## HfSnO4 (space group Cmmm)
r2SCANh, of the electrons alone, at long wavelengths results
birefringence: 0.124
refractive index: 1.998

## YSc3O6 (space group Ia-3)
HSE results
theoretical band gap: 5.4 eV

## YCuSb2(1 1 1) slab (space group P4/nmm)
GGA-PBEsol results
work function: 4.1 eV

## Y3GeSe2 (space group Immm)
r²SCAN results
density: 5.59 g/cm³
energy above competing phases: -8 meV/atom
cohesive energy: 5.37 eV/atom
states at Fermi level: 0.27 per eV per atom

## CaAs2O6(10-11) slab (space group P-31m)
r²SCAN results
ionization potential: 7.4 eV

## Ti4NbCo5 (space group P4/mmm)
r2SCAN, from the optical spectrum results
plasma energy of the free electrons: 3.84 eV

## HgCd2O3 (space group R-3m)
ensemble Monte Carlo (on r2SCAN's valleys corrected by HSE06) results
remark: with imaginary phonons left out, with the atoms held under strain
mean velocity of electrons over their first 50 nm at 100 kV/cm and 600 K: 1.10 10⁷ cm/s
drift velocity of electrons at 100 kV/cm and 600 K: 1.26 10⁷ cm/s

## DyFe2B2(1 1 0) slab (space group Fddd)
r²SCAN results
work function: 4.4 eV

## GdNiAl (space group P-62m)
r²SCAN results
remark: the magnetic order is undecided
largest atomic moment: 7.11 μB
magnetisation: 1.56 T
size of the spin polarisation at Fermi level: 5 %
lead of parallel spins over the best other order: 0.0 meV per magnetic atom

## Y2Se (space group Cmcm)
r²SCAN results
spin polarisation of the current, negative for the minority spin: 0.00 %
lowest plasma frequency of any direction: 2.27 eV
highest plasma frequency of any direction: 2.79 eV
resistivity times mean free path: 25.3 10⁻¹⁶ Ω m²
resistivity times mean free path, along the best axis: 22.0 10⁻¹⁶ Ω m²
resistivity times mean free path, along the worst axis: 32.9 10⁻¹⁶ Ω m²

## InAl2P3 (space group Cmc21)
r²SCAN results
density: 3.28 g/cm³
energy above competing phases: 3 meV/atom
cohesive energy: 3.91 eV/atom

## Cu7Ag (space group Pmmm)
r²SCAN results
volume: 12 Å³/atom